Simulation summary

With HSE06, we obtain for beryllium aluminum oxide (Be₁₅Al₄O₂₁) in P31m, No. 157 a volume per atom of 7.9 Å³/atom.